Simulation summary

c-Si, nearest-neighbor C_i–C_i pair, charge -1, spin 1/2, about Cs symmetry, nucleus: Si with 4 Si at 2.31 to 2.36 Å, 3.35 Å from the atom with the most spin, mean of 2 alike; r²SCAN on HSE06 geometries; net spin on the atom (in its Voronoi cell) 0.034 electrons